| Compound | Method | Remark | Result |
|---|---|---|---|
| isolated F adatom on Cu(111) | r2SCAN+rVV10 | this method missed its lab check on barriers | hopping diffusion barrier in the easiest direction 0.118 eV |
| a single Ti adatom on Ru(0001) | DFT-PBEsol | the same calculation in r2SCAN+rVV10 missed its lab check on barriers | hopping diffusion barrier in the easiest direction 0.385 eV |
| single Mo adatom on W(110) with Si in a quarter of its top layer | r2SCAN+rVV10 | not checked against measurements; the added element's arrangement is assumed | hopping diffusion barrier in the easiest direction 1.218 eV; barrier for exchange with a surface atom 0.640 eV |